Computed values

Q: What does transition-state theory on rev-vdW-DF2//r2SCAN+rVV10 give for the etch step CHF3(g) → CF2 (on 2 Si) + F (on 1 Si) + H (on 1 Si), with the surface's Si-Si parted (CHF3 breaking its C-F bond) on Si(111)-(2×2) adatom and rest-atom structure, clean (lateral cell area of 1.54 nm²) (remark: not checked against measurements)?
A: The log10 r (r in s⁻¹ per free site) from the gas phase at 1 Torr, 25 °C is -9.9, the log10 r (r in s⁻¹ per free site) from the gas phase at 1 Torr, 250 °C is -4.7, the log10 r (r in s⁻¹ per free site) from the gas phase at 1 Torr, 600 °C is -1.7, the log10(k/s⁻¹) from the adsorbed state at 25 °C is -3.5, the log10(k/s⁻¹) from the adsorbed state at 250 °C is 3.1 and the log10(k/s⁻¹) from the adsorbed state at 600 °C is 6.6.

Q: What does transition-state theory on RPBE//r2SCAN+rVV10 give for the reaction BCl3(g) → BCl2* + Cl* (dissociative adsorption; BCl2 goes to the Ge rest atom and Cl to the Ge adatom) at an adatom and the nearest rest atom (bare Ge and bare Ge) on 2×2 adatom structure of clean Ge(111) (1.66 nm² slab cell) (remark: r2SCAN+rVV10 missed its lab check on barriers)?
A: The log10 r (r in s⁻¹ per free site), from the gas phase at 1 Torr and 300 °C is -2.7, the log10 r (r in s⁻¹ per free site), from the gas phase at 1 Torr and 400 °C is -2.1 and the log10 r (r in s⁻¹ per free site), from the gas phase at 1 Torr and 500 °C is -1.6.

Task: estimate the transition-state theory on rev-vdW-DF2//r2SCAN+rVV10 result for the etch step NF3(g) → F (on 1 Mg) + NF2 (on 3 Mg and 1 O), with the surface's O-Mg and Mg-O parted (NF3 breaking its N-F bond) on bare (100) surface of MgO (periodic slab with a lateral area of 1.41 nm²) (remark: not checked against measurements).
Answer: log₁₀ of the barrier-crossing rate (s⁻¹ per free site) from the gas phase at 25 °C and 1 Torr -8.9, log₁₀ of the barrier-crossing rate (s⁻¹ per free site) from the gas phase at 250 °C and 1 Torr -4.1, log₁₀ of the barrier-crossing rate (s⁻¹ per free site) from the gas phase at 600 °C and 1 Torr -1.3, log10(k/s⁻¹) for barrier crossing from the adsorbed state at 25 °C -1.0 and log10(k/s⁻¹) for barrier crossing from the adsorbed state at 250 °C 5.0

Task: estimate the transition-state theory on rev-vdW-DF2//r2SCAN+rVV10 result for the etch step (*C)2(*CH)CH + HF(g) → (*C)(*CH)CHF + *CH (HF breaking the C-C back bond) on C(100)-(2×1):H diamond with one H per dimer C (periodic slab with a lateral area of 1.01 nm²) (remark: r2SCAN+rVV10 missed its lab check on barriers).
Answer: log₁₀ of the barrier-crossing rate (s⁻¹ per free site) from the gas phase at 25 °C and 1 Torr -68.0, log₁₀ of the barrier-crossing rate (s⁻¹ per free site) from the gas phase at 250 °C and 1 Torr -37.7, log₁₀ of the barrier-crossing rate (s⁻¹ per free site) from the gas phase at 600 °C and 1 Torr -21.4 and log10(k/s⁻¹) for barrier crossing from the adsorbed state at 25 °C -61.6